First-principles data

transition-state theory on PBE0-D3(BJ) predicts that the gas-phase reaction P(NMe2)3 → PH(NMe2)2 + MeN=CH2 (remark: not checked against measurements) has a decadic logarithm of k∞ in s⁻¹ at a temperature of 200 °C of -14.6, a decadic logarithm of k∞ in s⁻¹ at a temperature of 300 °C of -9.6 and a decadic logarithm of k∞ in s⁻¹ at a temperature of 400 °C of -6.1. HSE06-D3//r²SCAN+rVV10 predicts that atomic Cl adsorbed on hydroxylated monoclinic HfO2(-111), with 2.3 terminal OH, 2.3 bridging OH and 2.3 H2O per nm² (adsorbate loading of 0.76 per nm²) (remark: not checked against measurements) has an adsorption energy, defined as E(adsorbate/surface) − E(surface) − E(free adsorbate) of -1.25 eV and an adsorption energy with respect to 1/2 Cl2(g) of 0.07 eV. r²SCAN+rVV10 predicts that the band of the bend of OH bonded to Si (mixed with the motion of the slab's own bonds; Si-O stretch of OH bonded to Si; the higher in wavenumber of 2 such; 3 modes per cell) at the reacting site before the step O-H* + HfBr4 → O-HfBr3* + HBr on alpha-cristobalite SiO2 (101) surface carrying 4.9 × 10¹⁴ single silanols/cm² (in-plane cell area of 1.6 nm²) (remark: such values missed their lab check in r2SCAN+rVV10) has a harmonic wavenumber of the lowest mode in the band of 957 1/cm and a max. harmonic freq. in the band of 982 1/cm. r²SCAN+rVV10//rev-vdW-DF2 predicts that the decomposition of surface-bound CH3OH to surface-bound CH2OH and H on Mo(110) with 10.7 coadsorbed F atoms per nm² (in-plane cell area 1.12 nm²) (remark: the same calculation in rev-vdW-DF2 missed its lab check on clean surfaces' barriers; the layer has a lower arrangement that the search missed; the barrier may be too high, as the path starts above the reactants' lowest state; counts from the reactant's rearranged layer; the top may be too high, as its layer is in a higher form than the reactant's) has a ΔE_a,app (covered − clean), with gas-phase reference states of 0.07 eV. ωB97M-V//ωB97X-D3(BJ) gives gaseous RhBr3⁻ (quartet, anion of: rhodium tribromide) (remark: a ground state's spin is unsure) an electronic energy of the doublet relative to the quartet of 0.08 eV. CCSD(T)//PBE0-D3(BJ) predicts that the gas-phase reaction NbCl4(OSiMe3) → NbCl4 + OSiMe3 (remark: not checked against measurements) has a DH_298 (bond dissociation enthalpy) of 403.3 kJ/mol. ωB97M-V//ωB97X-D3(BJ) gives electron-impact polar dissociation of ZrI gas to I⁻ + Zr⁺ (remark: not checked against measurements; a ground state's spin is unsure; an atom's spin-orbit lowering may be too small) a thermochemical threshold E_th(0 K) of 6.75 eV. r²SCAN + T-matrix and Boltzmann transport predicts that the Pb_{Ga} defect in gallium nitride GaN (direction-averaged, q = +1, n_def = 1e20 cm⁻³, carrier-phonon scattering not included) (remark: this method missed its lab check on dopants that give free carriers; the defect's scattering is probably a little low) has a κ_ph at T = 200 K of 131 W m-1 K-1, a κ_ph at T = 400 K of 80.4 W m-1 K-1 and a κ_ph at T = 600 K of 60.0 W m-1 K-1. PBEsol on r²SCAN geometries gives the Na_{i} defect in cobalt silicide CoSi2 (Fm-3m, No. 225) (remark: not checked against measurements) a heat of solution of Na from bulk sodium of 2.99 eV. B2GP-PLYP-D3(BJ)//ωB97X-D3(BJ) predicts that gaseous ZrCp(NH2)⁻ (doublet, anion of: amido(cyclopentadienyl)zirconium) (remark: a ground state's spin is unsure; spin-contaminated) has a quartet–doublet electronic energy gap (E_Q − E_D) of 0.01 eV. transition-state theory with Eckart tunneling on PBE0-D3(BJ)//ωB97X-D3(BJ) gives the protolytic cleavage of a ligand from Zn(C2H5)2 by HN(CH3)2 yielding Zn(N(CH3)2)(C2H5) and C2H6 in the gas phase (remark: the same calculation in ωB97M-V missed its lab check on rates) a log10 of the high-pressure-limit rate constant (cm³ molecule⁻¹ s⁻¹) at 100 °C of -25.4, a log10 of the high-pressure-limit rate constant (cm³ molecule⁻¹ s⁻¹) at 200 °C of -23.3, a log10 of the high-pressure-limit rate constant (cm³ molecule⁻¹ s⁻¹) at 300 °C of -21.8 and a log10 of the high-pressure-limit rate constant (cm³ molecule⁻¹ s⁻¹) at 400 °C of -20.8. CCSD(T)//PBE0-D3(BJ) gives the gas-phase reaction Ru(CO)4 → Ru(CO)3 + CO (remark: not checked against measurements) a ΔH_298K of reaction of 162.2 kJ/mol. LAK on r²SCAN geometries predicts that an O atom (bonded to 1 Ga and 2 Zn; 3.66 Å from the defect) at interstitial H (charge -1; as a hydroxyl; nearest metals Zn at 2.3 Å, Zn at 2.4 Å, Ga at 2.6 Å, Ga at 2.6 Å and Ga at 2.9 Å) in amorphous ternary oxide containing gallium and zinc in a mole ratio of 1 to 2 (remark: such values missed their lab check; a learned potential made the glass; metals trap two of the electrons, and in HSE06 such forms are almost never as stable as charge +1) has a ¹⁷O QCC (C_Q) of 4.44 MHz. DFT (PBEsol) gives tetragonal Hf0.5Zr0.5O2 in P42/nmc with Al at 6.25% and Y at 6.25% of the cation sites and O vacancies at 3.12% of the O sites for charge neutrality (unstressed, disorder represented by a single Hf14Zr14Al2Y2O62 quasirandom cell) (remark: not checked against measurements; the tetragonal cell is distorted, and is tetragonal only on average) a tr(ε_∞)/3 of 5.11. LAK predicts that Zr4NiP (P4/mcc) (r2SCAN structure) has an areal ballistic conductance for transport normal to the (001) plane of 0.427 ×10¹⁵ S/m², an areal ballistic conductance for transport normal to the (100) plane of 0.359 ×10¹⁵ S/m², an areal ballistic conductance for transport normal to the (110) plane of 0.367 ×10¹⁵ S/m², an areal ballistic conductance for transport normal to the (101) plane of 0.418 ×10¹⁵ S/m² and an areal ballistic conductance for transport normal to the (111) plane of 0.409 ×10¹⁵ S/m². PBEsol ΔSCF on r²SCAN+rVV10 geometries predicts that a C atom (in C2H5; bonded to 2 H and C, and to 3 W of the surface) of reacted EtI (split into C2H5 (on W) and I (on W)) on pristine W(110) (coverage = 0.88/nm2) (remark: not checked against measurements; other products may be lower) has a core-level C 1s binding-energy shift (relative to C bonded to 2 H, C and I in gaseous EtI, after adding the adsorbate-free surface's work function) of -1.68 eV.